First-principles data

* SnSi₂Ge₃ (P3m1): DFT (PBEsol) volume 23.8 Å³/atom
* tungsten titanium oxide WTiO₄ (C2/m): DFT (PBE) shortest distance from Ti to its first shell of neighbours 1.937 Å, longest distance from Ti to its first shell of neighbours 1.987 Å